Q: What does TM give for ordered Ba₂Sb₀.₂₅P₀.₇₅ (Amm2) (remark: doubtful: it includes the strain energy of another functional's geometry)?
A: The energy relative to the composition-weighted average of Ba₂Sb and Ba₂P in their I4/mmm forms is 17.20 meV/atom.